Simulation summary

Compound  Method  Remark  Distance to the nearest Cu atom (at the easiest hop's saddle) [Å]  Height above the clean surface's outermost atom (at the easiest hop's saddle) [Å]  Bader charge (at the easiest hop's saddle) [e]  Magnitude of its Hirshfeld spin moment (at the easiest hop's saddle) [μB]
a single Co adatom on Cu(111) with Ru in a quarter of its top layer  GGA-PBEsol  the added element's arrangement is assumed  2.22  1.56  0.21  1.98